Mg3Ag in Immm; MACE-MPA-0 (machine-learned potential) (remark: doubtful: the cell and its end members may not have kept one structure); mixing energy relative to Mg and Ag in the P63/mmc structure -106.1 meV/atom